Compound, Symmetry, Case, Theory, Remark, Result, measured
La2FeIr4Ga3, "P-4m2, tetragonal", -, hybrid DFT (HSE06), not the ground state, magnetic moment per atom 0.41 μB/atom, -
YC, "F-43m, cubic", -, DFT-PBEsol, -, DOS near EF (about ±0.2 eV) 0.979 states/eV per atom; average electron speed at the Fermi level 3.702 10⁵ m/s; energy per atom referenced to the Cmcm structure 571.3 meV atom⁻¹, -
Na2Sb2TeSe3, "P1, triclinic", -, DFT-PBEsol, -, electron band mass 0.23 m_0, -
Sb2Ga2S3Te3, "R3m, rhombohedral", -, rev-vdW-DF2, -, computed energy band gap 0.00 eV, -
CS14, "R-3m, rhombohedral", -, DD-r2SCANH, -, computed direct band gap 4.770 eV; median of the optical transition energies 8.659 eV, -
Ti6ZnSn, "P4/mmm, tetragonal", -, DFT (r2SCAN), -, volume per atom 17.0 A^3/atom, -
Y2C electride, "R-3m, rhombohedral", biaxially strained by +1.5% in the (10-10) plane, hybrid DFT (HSE06), -, DOS near EF (about ±0.2 eV) 0.486 states/eV per atom; average electron speed at the Fermi level 3.949 10⁵ m/s, -
SnCdSeTe, "R3m, rhombohedral", same cell size and shape as SnGeSeTe, rVV10, -, DOS near EF (about ±0.2 eV) 0.119 states/eV per atom, -
4H-SnS2, "P63mc, hexagonal", [11-20] axis strained uniaxially by +2%, rev-vdW-DF2, -, computed direct band gap 1.236 eV, "unstrained SnS2 (CdI2 type (C6), P-3m1): smallest direct gap 2.88 eV (direct transition, optical absorption)"
Cd4SnS2Se3, "R-3m, rhombohedral", same cell size and shape as Pb4SnS2Se3, DFT-PBEsol, -, DOS near EF (about ±0.2 eV) 0.147 states/eV per atom, -
KRhGeS4, "Imma, orthorhombic", -, hybrid DFT (HSE06), doubtful: it includes the strain energy of another functional's geometry, enthalpy of formation -0.50 eV/atom, -
C14 YOs2, "P63/mmc, hexagonal", biaxially strained by +3.6% in the (0001) plane, DFT-PBEsol, -, DOS near EF (about ±0.4 eV) 1.008 states/eV per atom; E_strain 33.22 meV atom⁻¹; average in-plane stress (tensile positive) 9.012 GPa, -